DFT results

compound, space group, theory, result
Ga₄Ru₅Hf, "P4/mmm, tetragonal", r²SCAN, mean Bader charge (Hf) 1.58 e; mean Bader charge (Ru) -0.72 e; mean Bader charge (Ga) 0.51 e
Be₈Os₃Ta, "P3m1, trigonal", r²SCAN, mean Bader charge (Ta) 1.06 e; mean Bader charge (Os) -3.40 e; mean Bader charge (Be) 1.39 e